First-principles data

[GGA-PBEsol] orthorhombic Nb2PdPtGe2 in Pmc2_1: E_f = -0.59 eV/atom
[MACE-MPA-0 (machine-learned potential)] tetragonal PdAgSn in P4/nmm: E_f = -0.25 eV/atom
[LDA] orthorhombic CuBiTe3 in Cmc2_1: E_f = -0.04 eV/atom
[GGA-PBEsol] Pb4SSe2Te in I-4m2: E_f = -0.46 eV/atom
[WC] PbMnCdF6 in P312: E_f = -2.18 eV/atom
[r²SCAN] monoclinic MgHgZn2Se2S2 in Cm: E_f = -0.88 eV/atom
[PET-MAD-S 1.6 (machine-learned potential)] RhCu7 in Fm-3m: E_f = 0.01 eV/atom
[HSE] trigonal Mg3Zn5S6Te2 in P3m1: E_f = -1.06 eV/atom